{"compound": "AlN(10-10), with one OH on each top Al and one H on each top N", "system": "recoil ejection of Al(OH) from the surface, kick along the outward normal to the group Al(OH) as a whole, which has 3 Al-N bonds to the surface and whose Al lies 2.16 Å below the highest atom, 0.93 nm² cell at 0 K, one trajectory after a recoil of 15.55 eV", "method": "r²SCAN molecular dynamics", "z(79.76 fs) − z(0) for Al(OH) [Å]": 3.51, "z(104.53 fs) − z(0) for Al(OH) [Å]": 4.01}